Calculated properties

We ran DFT (PBEsol) on VPdNi2Ge2 in P4mm (at 10 GPa) and found that its density of states within about 0.2 eV of the Fermi level is 0.877 states/eV per atom.
When Sc2AgGa3 in Pmm2 (at 16 GPa) is calculated with DFT (r2SCAN), the density of states within about 0.2 eV of the Fermi level is 0.484 states/eV per atom.
When InTl<sub>2</sub>Co<sub>4</sub>Mn in Pmmm, #47 is calculated with WC, the density of states within about 0.2 eV of the Fermi level is 0.846 states/eV per atom, the spin polarisation near the Fermi level is -2.32 % and the largest spin moment on one atom is 3.094 μB.
We ran BEEF-vdW on Rh<sub>4</sub>TiAg<sub>3</sub> in P4/mmm, #123 and found that its density of states within about 0.2 eV of the Fermi level is 1.357 states/eV per atom.
We ran DFT (PBEsol) on NbCu2 in Immm (on the lattice of NbNi2) and found that its density of states within about 0.2 eV of the Fermi level is 0.625 states/eV per atom and its mean Fermi velocity is 3.771 10⁵ m/s.
When NiCu<sub>2</sub>Ir<sub>2</sub> in R-3m, #166 is calculated with DFT (r2SCAN), the density of states within about 0.2 eV of the Fermi level is 0.841 states/eV per atom, the spin polarisation near the Fermi level is -19.84 % and the largest spin moment on one atom is 0.547 μB.
We ran optB88-vdW on PtTe in R-3m, #166 and found that its density of states within about 0.2 eV of the Fermi level is 0.524 states/eV per atom and its mean Fermi velocity is 7.072 10⁵ m/s.
We ran DFT (r2SCAN) on YMn2Sn2 in I4/mmm (remark: not the ground state) and found that its density of states within about 0.2 eV of the Fermi level is 0.378 states/eV per atom, its spin polarisation near the Fermi level is -42.94 % and its largest spin moment on one atom is 4.067 μB.
When CaAu2P in Cm is calculated with DFT (PBEsol), the density of states within about 0.2 eV of the Fermi level is 0.430 states/eV per atom, the mean Fermi velocity is 4.392 10⁵ m/s, the Drude plasma energy (mean over directions) is 3.479 eV and the resistivity times mean free path, ρλ (mean over directions) is 19.89 10⁻¹⁶ Ω m².
When Nb<sub>5</sub>TiSb<sub>2</sub> in P-4m2, #115 is calculated with r²SCAN+SOC, the density of states within about 0.2 eV of the Fermi level is 0.918 states/eV per atom.
When Ba2CaNbO6 in C2/m (-3% uniaxial strain along [100]) is calculated with LAK, the density of states within about 0.2 eV of the Fermi level is 0.924 states/eV per atom.
When face-centered cubic Ag (uniaxial strain ∥ [111]: +0.8%) is calculated with SCC-DFTB (tight binding), the density of states within about 0.2 eV of the Fermi level is 0.338 states/eV per atom, the mean Fermi velocity is 11.66 10⁵ m/s, the energy relative to the unstrained cell is 0.292 meV/atom and the uniaxial stress, positive in tension is 0.689 GPa.
We ran r²SCAN+D3(BJ) on TiMoHf<sub>2</sub>N<sub>2</sub> in Amm2, #38 and found that its density of states within about 0.2 eV of the Fermi level is 0.475 states/eV per atom.
When IrAgCu3 in Cm (+3.6% biaxial strain in the (001) plane, other dimensions held) is calculated with DFT (r2SCAN), the density of states within about 0.2 eV of the Fermi level is 0.576 states/eV per atom, the energy relative to the unstrained cell is 42.53 meV/atom and the mean in-plane stress, positive in tension is 12.67 GPa.
We ran hybrid DFT (HSE06) on Sr2Ru4Si2AsP in Amm2 (-3% uniaxial strain along [010]) and found that its density of states within about 0.2 eV of the Fermi level is 0.352 states/eV per atom and its uniaxial stress, positive in tension is -8.591 GPa.
When Cu<sub>3</sub>Hg<sub>2</sub>Ag in P-3m1, #164 is calculated with DFT (LDA), the density of states within about 0.2 eV of the Fermi level is 0.290 states/eV per atom.
When ZrCuPdAl in F-43m (on the lattice of ZrIrPdAl) is calculated with HSE03, the density of states within about 0.2 eV of the Fermi level is 0.311 states/eV per atom and the mean Fermi velocity is 5.267 10⁵ m/s.
When Co<sub>2</sub>MoTi<sub>2</sub>Ta in Fmm2, #42 is calculated with GAM, the density of states within about 0.2 eV of the Fermi level is 1.134 states/eV per atom.
When Nb<sub>2</sub>Ta<sub>4</sub>C<sub>3</sub> in P31m, #157 is calculated with r²SCAN+SOC, the density of states within about 0.2 eV of the Fermi level is 0.226 states/eV per atom.
We ran r²SCAN+rVV10 on AgAuY in Cmcm, #63 and found that its density of states within about 0.2 eV of the Fermi level is 0.549 states/eV per atom.
We ran rev-vdW-DF2 on SnSi<sub>9</sub> in R3m, #160 (lattice fixed to that of GeSi<sub>9</sub>) and found that its density of states within about 0.2 eV of the Fermi level is 0.085 states/eV per atom.
We ran DFT (PBEsol) on V<sub>4</sub>NbTa in F-43m, #216 and found that its density of states within about 0.2 eV of the Fermi level is 1.531 states/eV per atom, its shear modulus (Hill average) is 33.30 GPa, its Young's modulus (Hill average) is 94.78 GPa, its elastic constant C11 is 254.0 GPa, its elastic constant C12 is 181.8 GPa and its elastic constant C44 is 31.57 GPa.
We ran DFT (PBEsol) on Ba2RuAgC in P4/mmm (remark: doubtful) and found that its density of states within about 0.2 eV of the Fermi level is 0.597 states/eV per atom.
When CoZn5 in R32 is calculated with DFT (PBEsol), the density of states within about 0.2 eV of the Fermi level is 0.432 states/eV per atom.
When CoGe in Pnma, #62 ((010) biaxial strain, ε = -2%) is calculated with DFT (r2SCAN), the density of states within about 0.2 eV of the Fermi level is 0.769 states/eV per atom, the energy relative to the unstrained cell is 5.461 meV/atom and the mean in-plane stress, positive in tension is -2.681 GPa.
When Ir<sub>2</sub>RhNb in P4/mmm, #123 is calculated with DFT (LDA), the density of states within about 0.2 eV of the Fermi level is 0.438 states/eV per atom, the mean Fermi velocity is 5.987 10⁵ m/s, the Drude plasma energy (mean over directions) is 5.624 eV, the Drude plasma energy (in the basal plane) is 5.734 eV, the Drude plasma energy (along c) is 5.397 eV and the resistivity times mean free path, ρλ (mean over directions) is 10.94 10⁻¹⁶ Ω m².
We ran PBEsol+SOC on AuPtTi in I4mm, #107 and found that its density of states within about 0.2 eV of the Fermi level is 0.474 states/eV per atom.
When Ag<sub>4</sub>BC in P4/mmm, #123 is calculated with DFT (r2SCAN), the density of states within about 0.2 eV of the Fermi level is 0.462 states/eV per atom.
When CuCoHfSi<sub>2</sub> in I-4m2, #119 is calculated with DFT (PBEsol), the density of states within about 0.2 eV of the Fermi level is 0.661 states/eV per atom, the shear modulus (Hill average) is 77.69 GPa, the Young's modulus (Hill average) is 204.2 GPa, the elastic constant C11 is 244.8 GPa, the elastic constant C12 is 133.7 GPa and the elastic constant C13 is 153.5 GPa.
We ran DFT (r2SCAN) on TiRuNiAl in P4mm (on the lattice of TiRuRhAl) and found that its density of states within about 0.2 eV of the Fermi level is 0.520 states/eV per atom and its mean Fermi velocity is 3.147 10⁵ m/s.
When Pt<sub>2</sub>CoSi<sub>6</sub> in P-3m1, #164 is calculated with hybrid DFT (HSE06), the density of states within about 0.2 eV of the Fermi level is 0.140 states/eV per atom.
When GaAuPdCa in R3m, #160 is calculated with DFT (r2SCAN) (remark: doubtful: two programs disagree under PBEsol), the density of states within about 0.2 eV of the Fermi level is 0.427 states/eV per atom, the mean Fermi velocity is 7.793 10⁵ m/s, the Drude plasma energy (mean over directions) is 6.418 eV, the Drude plasma energy (in the basal plane) is 7.341 eV, the Drude plasma energy (along c) is 3.972 eV and the resistivity times mean free path, ρλ (mean over directions) is 10.92 10⁻¹⁶ Ω m².